DFT results

Within r2SCAN meta-GGA, a (100) slab of tetragonal BaSrBiF2 [I4mm, no. 107] (8.2 Å slab) is found to have an E_vac − E_F of 2.75 eV.